## At1 Hg1 (space group Fm-3m, No. 225)
PET-MAD-S 1.6 (machine-learned potential) results
volume: 36.0 Å³/atom

## Ba2MgS2Br2 (space group I4/mmm), +2.4% biaxial strain in the (001) plane
WC results
volume: 29.7 Å³/atom

## Hf3 O1 Zn1 (space group Cmcm, No. 63)
r2SCAN meta-GGA results
volume: 16.2 Å³/atom

## Co1 Cu1 In1 (space group I4mm, No. 107), at 8 GPa
MACE-MPA-0 (machine-learned potential) results
volume: 13.5 Å³/atom